Calculated properties

Task: estimate the DFT (LDA) result for the (010) surface of Ga2Al2NP3 (space group Cm) (5.5 Å film).
Answer: electron affinity 4.9 eV

Task: estimate the WC result for a (010)-oriented surface of Ag$_2$SiTe$_3$ (space group Cmc2$_1$, no. 36) (3.8 Å thick film).
Answer: electron affinity 3.9 eV